With r²SCAN with semicore states, we obtain for an O atom (bonded to 3 Ga at 1.85 to 1.91 Å) in low-density amorphous structure of InGaZnO4 at 4.75 grams per cubic centimetre (quenched structure 5, no defects) (remark: such values missed their lab check; a learned potential made the glass) a ¹⁷O quadrupole coupling C_Q (eQV_zz/h) of 2.53 MHz.
Calculations on an O atom (bonded to 2 In and 1 Ga at 1.82 to 2.11 Å) in amorphous In-Ga-Zn oxide (In:Ga:Zn = 2:2:1) (defect-free, quenched sample 3) with HSE06 on r²SCAN geometries (remark: such values missed their lab check; a learned potential made the glass) yield a ¹⁷O quadrupole coupling C_Q (eQV_zz/h) of 5.37 MHz.
Calculations on an O atom (bonded to 2 In and 2 Zn; 3.10 Å from the defect) at an O vacancy holding one H (charge +1; as H on metal; the missing O was bonded to 2 In and 2 Zn; nearest metals Zn at 1.9 Å, In at 2.1 Å, In at 2.9 Å, Zn at 3.1 Å and Ga at 3.1 Å) in a-In–Ga–Zn–O with cation ratio In:Ga:Zn = 3:1:2 with r2SCAN (remark: such values missed their lab check; a learned potential made the glass; the sign means little, as η is near 1) yield a ¹⁷O quadrupole coupling C_Q (eQV_zz/h) of -0.73 MHz and an EFG asymmetry parameter η of 0.94.
Calculations on an O atom (bonded to 4 In; 3.66 Å from the defect) at interstitial H (charge -1; as a hydroxyl; nearest metals Ga at 2.4 Å, In at 2.4 Å, Zn at 2.6 Å, In at 2.8 Å and In at 3.1 Å) in a-In–Ga–Zn–O with cation ratio In:Ga:Zn = 10:1:1 with LAK on r²SCAN geometries (remark: such values missed their lab check; a learned potential made the glass; metals trap two of the electrons, and in HSE06 such forms are almost never as stable as charge +1; includes a lasting rearrangement of the glass) yield a ¹⁷O quadrupole coupling C_Q (eQV_zz/h) of 2.53 MHz.
With HSE06 on r²SCAN geometries, we obtain for an O atom (bonded to 3 In and 1 Ga at 1.86 to 2.55 Å) in amorphous In-Ga mixed oxide with a molar In-to-Ga ratio of 3:1 (quenched structure 3, no defects) (remark: such values missed their lab check; a learned potential made the glass) a ¹⁷O quadrupole coupling C_Q (eQV_zz/h) of -2.85 MHz.
With HSE06 on r²SCAN geometries, we obtain for an O atom (bonded to 2 In and 2 Zn; 2.70 Å from the defect) at interstitial H (charge -1; as H on metal; nearest metals Zn at 1.6 Å, Zn at 2.0 Å, Ga at 2.5 Å, In at 3.2 Å and In at 3.2 Å) in amorphous In-Ga-Zn oxide (In:Ga:Zn = 4:2:3) (remark: such values missed their lab check; a learned potential made the glass; usually not the lowest form at this charge) a ¹⁷O quadrupole coupling C_Q (eQV_zz/h) of 2.93 MHz.
Calculations on an O atom (bonded to 3 In and 1 Zn; 3.97 Å from the defect) at interstitial H (charge -1; as H on metal; nearest metals Zn at 1.6 Å, Zn at 1.7 Å, In at 2.7 Å, Zn at 2.7 Å and In at 2.8 Å) in amorphous In-Zn mixed oxide with a molar In-to-Zn ratio of 1:3 with r2SCAN (remark: such values missed their lab check; a learned potential made the glass; usually not the lowest form at this charge) yield a ¹⁷O quadrupole coupling C_Q (eQV_zz/h) of 3.76 MHz and an EFG asymmetry parameter η of 0.61.
With HSE06 on r²SCAN geometries, we obtain for an O atom (bonded to 2 Ga and 1 Zn; 3.81 Å from the defect) at interstitial H (charge +1; as a hydroxyl; nearest metals Zn at 2.4 Å, In at 2.5 Å, In at 2.8 Å, Ga at 2.9 Å and Zn at 2.9 Å) in amorphous In-Ga-Zn oxide (In:Ga:Zn = 1:3:2) (remark: such values missed their lab check; a learned potential made the glass) a ¹⁷O quadrupole coupling C_Q (eQV_zz/h) of 5.01 MHz.
Calculations on an O atom (bonded to 2 In and 1 Ga; 2.55 Å from the defect) at interstitial H (charge -1; as H on metal; nearest metals In at 1.9 Å, Zn at 2.0 Å, In at 2.0 Å, Ga at 3.2 Å and In at 3.5 Å) in a-In–Ga–Zn–O with cation ratio In:Ga:Zn = 4:1:1 with HSE06 on r²SCAN geometries (remark: such values missed their lab check; a learned potential made the glass; usually not the lowest form at this charge) yield a ¹⁷O quadrupole coupling C_Q (eQV_zz/h) of 4.70 MHz.
With LAK on r²SCAN geometries, we obtain for an O atom (bonded to 2 Ga and 2 Zn at 1.87 to 2.27 Å) in amorphous In-Ga-Zn oxide (In:Ga:Zn = 5:1:3) (defect-free, quenched sample 2) (remark: such values missed their lab check; a learned potential made the glass) a ¹⁷O quadrupole coupling C_Q (eQV_zz/h) of 3.09 MHz.
Calculations on an O atom (bonded to 1 In, 1 Ga and 1 Zn; 2.99 Å from the defect) at an O vacancy (charge +2; the missing O was bonded to 1 In, 1 Ga and 2 Zn; nearest metals Zn at 1.9 Å, In at 2.4 Å, Zn at 2.8 Å, Ga at 2.8 Å and Ga at 3.6 Å) in amorphous In-Ga-Zn oxide (In:Ga:Zn = 2:1:1) with r2SCAN (remark: such values missed their lab check; a learned potential made the glass; includes a lasting rearrangement of the glass) yield a ¹⁷O quadrupole coupling C_Q (eQV_zz/h) of 5.49 MHz and an EFG asymmetry parameter η of 0.14.
Calculations on an O atom (bonded to 3 In and 1 Zn; 2.89 Å from the defect) at an O vacancy (charge 0; the missing O was bonded to 2 In and 2 Zn; nearest metals Zn at 1.7 Å, In at 1.7 Å, In at 2.3 Å, Zn at 3.0 Å and Ga at 3.5 Å) in a-In–Ga–Zn–O with cation ratio In:Ga:Zn = 1:1:2 with LAK on r²SCAN geometries (remark: such values missed their lab check; a learned potential made the glass; the structure isn't a minimum in HSE06) yield a ¹⁷O quadrupole coupling C_Q (eQV_zz/h) of 1.25 MHz.
With r²SCAN with semicore states, we obtain for an O atom (bonded to 3 Ga at 1.91 to 1.96 Å) in a-Ga2O3 (quenched structure 4, no defects) (remark: such values missed their lab check; a learned potential made the glass) a ¹⁷O quadrupole coupling C_Q (eQV_zz/h) of 4.92 MHz.
With HSE06 on r²SCAN geometries, we obtain for an O atom (bonded to 4 In; 3.10 Å from the defect) at an O vacancy (charge +2; the missing O was bonded to 2 In and 1 Zn; nearest metals In at 2.0 Å, In at 2.1 Å, Zn at 2.8 Å, Zn at 3.3 Å and Zn at 3.5 Å) in amorphous In-Zn mixed oxide with a molar In-to-Zn ratio of 1:1 (remark: such values missed their lab check; a learned potential made the glass) a ¹⁷O quadrupole coupling C_Q (eQV_zz/h) of -1.01 MHz.